First-principles data

formula; space group; system; method; RPA adsorption energy of H2O [eV]; RPA adsorption energy of NH3 [eV]; H2O adsorption energy minus NH3 adsorption energy in the random phase approximation [eV]
(01-12) L11 PdAg surface; R-3m; sites: 1; RPA, on RPBE's structures; -0.14; -0.57; 0.43
(111) gamma′-Ni3Al surface; Pm-3m; sites: 1; RPA, on RPBE's structures; -0.28; -0.50; 0.22
(001) BaRu2P2 surface; I4/mmm; sites: 1; RPA, on RPBE's structures; -0.73; -0.44; -0.29